Simulation summary

| formula | method | remark | result |
|---|---|---|---|
| single In adatom at an A step (with a square microfacet) of Co(0001) | transition-state theory on RPBE | the same calculation in r2SCAN+rVV10 missed its lab check on barriers; the prefactor is assumed, and may be tenfold off | single-path rate of adatom descent at the step via atomic exchange at 25 °C 0.34 s⁻¹; single-path rate of adatom descent at the step via atomic exchange at 100 °C 95 s⁻¹; single-path rate of adatom descent at the step via atomic exchange at 250 °C 59000 s⁻¹; single-path rate of adatom descent at the step via atomic exchange at 400 °C 2.1e+06 s⁻¹ |
| single Co atom adsorbed at a close-packed step of Au(100) | transition-state theory on RPBE with r2SCAN+rVV10's prefactor | the same calculation in r2SCAN+rVV10 missed its lab check on barriers; the prefactor is assumed, and may be tenfold off; only a scale, as the barrier is under 3 kT | single-path rate of adatom descent at the step via atomic exchange at 400 °C 3.3e+11 s⁻¹ |